Sn8CuSr4 (space group Pmm2) by r2SCAN => calculated energy band gap 0.00 eV
HgZn3C4O12 (space group R32) by HSE06 => calculated energy band gap 3.98 eV
Ta2MnHg2Se6 (space group C2/m) by r2SCAN+rVV10 => calculated energy band gap 0.00 eV
La3ScSe6 (space group Pnnm) by HSE06 => calculated energy band gap 0.87 eV